Calculated properties

crystal & symmetry & system & theory & remark & result & observed \\
\hline
RuB & P6̄m2 & P = 4.5 GPa & LDA & - & cell volume per atom 9.6 Å³/atom & - \\
beta-W & - & under uniaxial strain of -1% in the [111] direction & r²SCAN & - & calculated band-gap energy 0.00 eV & unstrained W (β, Pm-3n): band gap = 0 eV (a metal, no gap) \\
Pt₂CoSc₃ & P4/mmm & ε_biax = -0.75% in the (001) plane & PBEsol & doubtful & net magnetic moment μ 0.08 Bohr magnetons per atom & - \\
AlGaCu₂Se₄ & Aem2 & ε_biax = +2.4% in the (001) plane & PET-OMat-S (machine-learned potential) & - & cell volume per atom 22.9 Å³/atom & - \\